Simulation summary

Within PBE0-D3(BJ)//ωB97X-D3(BJ), gaseous ZnH(NiPr2) (name: (diisopropylamido)hydridozinc) (remark: not checked against measurements) is found to have a vertical ionization energy of 7.28 eV and an adiabatic ionization energy of 7.06 eV.
gaseous SnF4(AsH3) (name: (arsine)tetrafluorotin) was studied in B2GP-PLYP-D3(BJ)//ωB97X-D3(BJ) (remark: not checked against measurements), where its vertical ionization energy equals 11.74 eV, its adiabatic ionization energy (the cation is in loosely held pieces) equals 9.76 eV, its vertical electron affinity equals 0.86 eV, its adiabatic electron affinity (the anion is in loosely held pieces) equals 2.13 eV and its anion vertical detachment energy (the anion is in loosely held pieces) equals 4.13 eV.